Simulation summary

When tetragonal MgMn3Te4 in P-4m2, #115 is calculated with r2SCAN+rVV10 and PBEsol+U, the largest thickness-shear coupling k² is 0.6 %, the maximum e31,f is 0.09 C/m² and the highest piezoelectric harvester figure of merit is 0.11 GPa.
When tetragonal Ag2CdSnS4 in I-42m, #121 is calculated with r2SCAN+rVV10 and r2SCAN, the largest thickness-shear coupling k² is 7.6 %, the maximum e31,f is 0.44 C/m² and the highest piezoelectric harvester figure of merit is 2.2 GPa.